DFT results

D0a NbNi3, at 300 K by r²SCAN -> 100 × F_cubic/F_harmonic at classical thermal displacements 14, percentage share of four-phonon interactions in the scattering of heat-conducting phonons 10, percentage of lattice thermal conductivity from wave-like tunnelling 2